[rev-vdW-DF2] SiH2CH3 adsorbed on the Si-terminated Mo3Si(110) surface pre-covered by 7.4 Br nm⁻², surface cell area 1.35 nm²: net Bader charge on the adsorbate = -0.06 e, work function change on adsorption = -0.26 eV, highest harmonic wavenumber of the adsorbate = 3053 cm-1
[rev-vdW-DF2] CHOH adsorbed on Ru(0001) precovered with 0.6 cymene per nm², 1.59 nm² cell, cymene: p-cymene (remark: an adsorbed state may be short-lived): net Bader charge on the adsorbate = -0.43 e, work function change on adsorption = -0.15 eV, highest harmonic wavenumber of the adsorbate = 3495 cm-1
[rev-vdW-DF2] Ir(hfac)(CO)2 adsorbed on Ir(111) precovered with 4.3 C2H5 per nm², 1.61 nm² cell, hfac: hexafluoroacetylacetonate: net Bader charge on the adsorbate = -0.57 e, work function change on adsorption = 0.23 eV, highest harmonic wavenumber of the adsorbate = 3160 cm-1
[r2SCAN+rVV10] hexafluoroacetylacetone (enol) adsorbed on bare wurtzite ZnO(10-10), coverage 0.75 per nm², intact (remark: at best metastable, as a reacted form is lower in r2SCAN+rVV10): net Bader charge on the adsorbate = -0.20 e, vacuum level shift on adsorption = 0.47 eV
[r2SCAN+rVV10] ZrCp(NMe2)3 adsorbed on bare GaAs(110), molecular adsorption, coverage 0.74 nm⁻²: net Bader charge on the adsorbate = 0.09 e, vacuum level shift on adsorption = -1.10 eV
[rev-vdW-DF2] molybdenum acetylacetonate Mo(acac)3 on molybdenum (110) precovered with hydrogen at 9.1 atoms/nm², 1.75 nm² cell, acac: acetylacetonate: net Bader charge on the adsorbate = -2.25 e, work function change on adsorption = -1.28 eV, highest harmonic wavenumber of the adsorbate = 3110 cm-1
[rev-vdW-DF2] AlI3 adsorption on Al-terminated θ-phase CuAl2(001) bearing 2.2 preadsorbed 1-dimethylamino-2-propoxide ligands per nm², 1.83 nm² cell, dmap: 1-dimethylamino-2-propoxide (remark: the surface itself rearranges): net Bader charge on the adsorbate = -1.21 e, work function change on adsorption = 1.07 eV, highest harmonic wavenumber of the adsorbate = 320 cm-1
[rev-vdW-DF2] NiCp(NO) adsorbed on Ni/Si-terminated NiSi(111) precovered with 7.8 Ni per nm², surface cell area 1.16 nm²: net Bader charge on the adsorbate = -0.64 e, work function change on adsorption = -0.24 eV, highest harmonic wavenumber of the adsorbate = 3112 cm-1
[r2SCAN+rVV10] OH adsorbate on α-quartz SiO2(10-10), vicinal silanol density 7.6 nm⁻², molecular adsorption, coverage 0.76 nm⁻²: net Bader charge on the adsorbate = -0.07 e, vacuum level shift on adsorption = -0.29 eV, magnitude of the adsorbate's Hirshfeld spin moment = 0.85 μB
[r2SCAN+rVV10] Me3SiCl on pristine IrO2(110), molecular adsorption, coverage 0.83 nm⁻² (remark: the thin slab distorts; at best metastable, as a reacted form is lower in r2SCAN+rVV10): net Bader charge on the adsorbate = 0.32 e, work function change on adsorption = -1.44 eV
[rev-vdW-DF2] Zr(CH3CH(CH2)CH3)F3 adsorbed on Al-terminated D023-ZrAl3(110): net Bader charge on the adsorbate = -1.71 e, work function change on adsorption (one adsorbate per 1.47 nm²) = -0.38 eV, highest harmonic wavenumber of the adsorbate = 3014 cm-1
[rev-vdW-DF2] MoI4 on Si-terminated tetragonal MoSi2(112) with 19.4 preadsorbed Mo atoms per nm², surface cell area 1.24 nm² (remark: the surface itself rearranges; the layer rearranges into a lower form than its reference; an adsorbed state may be short-lived; it may split as it lands): net Bader charge on the adsorbate = -1.24 e, work function change on adsorption = 0.02 eV, highest harmonic wavenumber of the adsorbate = 173 cm-1
[rev-vdW-DF2] Ni(CH2CHCH2)Cp adsorbed on Al/Ni-terminated NiAl(110) precovered with 22.4 Ni per nm², surface cell area 0.94 nm²: net Bader charge on the adsorbate = -0.29 e, work function change on adsorption = -1.13 eV, highest harmonic wavenumber of the adsorbate = 3111 cm-1
[rev-vdW-DF2] Ta(CH3)3Cl2 adsorbed on the Al-terminated Al3Ta(110) surface pre-covered by 17.2 H nm⁻², surface cell area 1.4 nm² (remark: the surface itself rearranges; the layer rearranges into a higher form than its reference, and a lower one may exist; the search may have missed a lower arrangement of the layer; may include a further rebuilding of the surface): net Bader charge on the adsorbate = -0.21 e, work function change on adsorption = -0.13 eV, highest harmonic wavenumber of the adsorbate = 3015 cm-1
[rev-vdW-DF2] Hf(HCl)(NH2)Cp2Cl adsorbed on Hf/N-terminated HfN(100) (remark: an adsorbate's ring lies on the surface, and has nearly left its metal; some starts fell apart, so it may be short-lived): net Bader charge on the adsorbate = -1.84 e, work function change on adsorption (one adsorbate per 1.54 nm²) = 0.02 eV, highest harmonic wavenumber of the adsorbate = 3400 cm-1
[rev-vdW-DF2] PtO(MeCp) adsorbed on Pt(111) (remark: an adsorbate's ring lies on the surface, and has nearly left its metal): net Bader charge on the adsorbate = -0.22 e, work function change on adsorption (one adsorbate per 1.29 nm²) = -1.07 eV, highest harmonic wavenumber of the adsorbate = 3052 cm-1
[rev-vdW-DF2] AlH3(N(CH3)3) adsorbed on Rh(111) precovered with 1.9 acac per nm², 1.57 nm² cell, acac: acetylacetonate (remark: it may split as it lands): net Bader charge on the adsorbate = 1.20 e, work function change on adsorption = -0.96 eV, highest harmonic wavenumber of the adsorbate = 3044 cm-1
[rev-vdW-DF2] AlH(CH3)2 adsorbed on (111)-oriented, Al/Sc-terminated Al3Sc after prior adsorption of 8.6 Cl atoms per nm², surface cell area 1.16 nm²: net Bader charge on the adsorbate = 0.06 e, work function change on adsorption = -0.13 eV, highest harmonic wavenumber of the adsorbate = 3040 cm-1
[rev-vdW-DF2] SiH3 adsorbed on Si-terminated CoSi2(111) precovered with 2.7 (Cp) per nm², surface cell area 1.49 nm² (remark: the search may have missed a lower arrangement of the layer): net Bader charge on the adsorbate = -0.05 e, work function change on adsorption = 0.34 eV, highest harmonic wavenumber of the adsorbate = 2080 cm-1
[r2SCAN+rVV10] adsorbed MoO2Cl2 on clean NiO(100), molecular adsorption, coverage 0.73 nm⁻² (remark: no Hubbard U): net Bader charge on the adsorbate = -0.29 e, vacuum level shift on adsorption = 0.82 eV, magnitude of the adsorbate's Hirshfeld spin moment = 0.00 μB
[rev-vdW-DF2] Co(Me-amd)2 adsorbed on Co/Si-terminated CoSi(100) precovered with 2.6 N(CH3)2 per nm², 1.56 nm² cell, Me-amd: N,N'-dimethylacetamidinate: net Bader charge on the adsorbate = -1.00 e, work function change on adsorption = -0.58 eV, highest harmonic wavenumber of the adsorbate = 3089 cm-1
[rev-vdW-DF2] CH3C(C)O on Si-terminated MnP-type RhSi(011) (cell axes b < a < c) pre-covered with 15.2 Si/nm², surface cell area 1.58 nm² (remark: the surface itself rearranges): net Bader charge on the adsorbate = -2.14 e, work function change on adsorption = -0.18 eV, highest harmonic wavenumber of the adsorbate = 3031 cm-1
[r2SCAN+rVV10] adsorbed GeH4 on clean GaN(10-10), molecular adsorption, coverage 1.01 nm⁻² (remark: at best metastable, as a reacted form is lower in r2SCAN+rVV10): net Bader charge on the adsorbate = 0.05 e, vacuum level shift on adsorption = -0.47 eV
[r2SCAN+rVV10] SiH3(NiPr2) adsorbed on bare bixbyite In2O3(111), coverage 0.56 per nm², intact (remark: at best metastable, as a reacted form is lower in r2SCAN+rVV10): net Bader charge on the adsorbate = 0.34 e, vacuum level shift on adsorption = -0.32 eV
[r2SCAN+rVV10] trisilylamine adsorbed on Ge(100)-(2×1), with one OH and one H on each dimer, and every OH on the same side of the row, molecular adsorption, coverage 0.78 nm⁻² (remark: at best metastable, as a reacted form is lower in r2SCAN+rVV10): net Bader charge on the adsorbate = 0.01 e, vacuum level shift on adsorption = 0.02 eV
[r2SCAN+rVV10] WCl5 adsorbed on hydroxylated monoclinic HfO2(001), with 7.6 bridging OH per nm², coverage 0.95 per nm², intact (remark: a bond of the surface opens): net Bader charge on the adsorbate = -0.37 e, vacuum level shift on adsorption = 0.94 eV, magnitude of the adsorbate's Hirshfeld spin moment = 1.01 μB
[rev-vdW-DF2] N adatom on Al/Co-terminated CoAl(110) with 6.6 AlCl per nm² preadsorbed, surface cell area 0.91 nm²: net Bader charge on the adsorbate = -1.66 e, work function change on adsorption = -0.09 eV, highest harmonic wavenumber of the adsorbate = 761 cm-1
[r2SCAN+rVV10] adsorbed CF4 on bare Pd(111), molecular adsorption, coverage 0.95 nm⁻²: net Bader charge on the adsorbate = -0.04 e, work function change on adsorption = -0.16 eV
[r2SCAN+rVV10] EtSH adsorbed on diamond(111), with one H on each top C atom, molecular adsorption, coverage 1.14 nm⁻²: net Bader charge on the adsorbate = -0.02 e, vacuum level shift on adsorption = 0.23 eV
[rev-vdW-DF2] SiH3 adsorbed on Si-terminated tetragonal WSi2(112) precovered with 8.0 Cl per nm², 1.24 nm² cell (remark: the surface itself rearranges; the layer has a lower arrangement that the search missed; may include a further rebuilding of the surface): net Bader charge on the adsorbate = -0.16 e, work function change on adsorption = -0.31 eV, highest harmonic wavenumber of the adsorbate = 2227 cm-1
[rev-vdW-DF2] SiH3CH3 on Si-terminated NbSi2(10-12) with a preadsorbed CH3 density of 7.8 × 10¹⁴ cm⁻², surface cell area 1.53 nm² (remark: the surface itself rearranges; may include a further rebuilding of the surface): net Bader charge on the adsorbate = 0.00 e, work function change on adsorption = 0.04 eV, highest harmonic wavenumber of the adsorbate = 3024 cm-1
[r2SCAN+rVV10] aniline adsorbed on fluorinated anatase TiO2(001), with 4.7 terminal F per nm², coverage 0.78 per nm², intact (remark: the real surface's reconstruction is left out): net Bader charge on the adsorbate = 0.21 e, vacuum level shift on adsorption = -1.00 eV